Computed values

r2SCAN+rVV10 predicts that Y2CdSe4(1 1 0) in Imma has an ionization potential (IP) of 5.75 eV.
DFT-r2SCAN predicts that MgCr5S8(1 1 0) in I-4m2 has an adsorption energy of the undissociated CO2 molecule with the r²SCAN meta-GGA of -0.34 eV.
r2SCAN+U+rVV10 predicts that Ni(NO3)2·2H2O in P21/c has a mass per unit volume of 2.68 g cm⁻³ and an E_compound − E_competing phases of -7 meV per atom.
DFT-r2SCAN predicts that LaRh6As4 in P-6m2 has a mass per unit volume of 10.01 g cm⁻³, an E_compound − E_competing phases of 17 meV per atom, an atomisation energy per atom of 5.12 eV atom⁻¹ and a density of states at the Fermi level of 0.51 per eV per atom.